Computed values

| formula | space group | system | functional | remark | result |
|---|---|---|---|---|---|
| CuAu-ordered Al₀.₅Ga₀.₅N | - | - | PBEsol+D3 | - | volume 10.9 Å^3/atom |
| (010)-oriented PdAuSn₈ surface | C222 | film 17.3 angstroms in thickness | LDA | - | workfunction 4.12 eV |
| lithium hydrosulfide (LiHS) | Pmc2₁ | neutral vacancy on the H sublattice (V_H) (site 1 of 2), 24-atom supercell, referenced to the pure elements | r2SCAN | - | defect formation enthalpy ΔH_f 1.56 eV |
| ordered Hf₀.₅Ti₀.₅MoSi₂ | Pmm2 | - | PET-OMAD-S (machine-learned potential) | - | bulk modulus B 152 GPa |
| Ti4AlN5 | R-3m | - | PBE | - | DOS within ~0.4 eV of E_F 0.325 states/eV per atom |
| tantalum disulfide (TaS₂) | - | neutral S-on-Ta antisite defect (S_Ta) in a sheet, 36-atom simulation cell, S-rich chemical potentials | optB88-vdW | doubtful: it includes the strain energy of another functional's geometry | defect formation enthalpy ΔH_f 0.62 eV |
| Hf2S2TeSe | P-1 | - | r²SCAN+D3(BJ) | - | density 6.822 g/cm3; mean nearest-neighbor separation 2.602 Å; lattice constant a 7.244 Å; cell length b 7.455 Å; cell length c 7.456 Å; Se–neighbour distance averaged over the 3 closest atoms 2.675 Å |
| HgTe | F-43m | (110) surface, 11.8 Å film | PBE | - | specific surface energy 0.12 J m-2 |
| ZnCd₅S₆ | P31m | - | PBE | - | highest Γ-point phonon frequency of the simulation cell 292.9 cm^-1; ΔH_mix relative to CdS (P63mc) and ZnS (P63mc) 5.175 meV/atom |
| (112̄0)-oriented ordered In₀.₅Al₀.₅As₀.₅Sb₀.₅ surface | P3m1 | film 6.5 angstroms in thickness | PBE | - | specific surface energy 0.45 J m-2 |
| (110)-oriented ordered Ta₀.₅Nb₀.₅C surface | P4/mmm | film 4.5 angstroms in thickness | r²SCAN+D3(BJ) | - | specific surface energy 2.17 J m-2 |
| (110)-oriented CuSn₄ surface | Ccce | film 11.3 angstroms in thickness | PBEsol | - | workfunction 4.10 eV |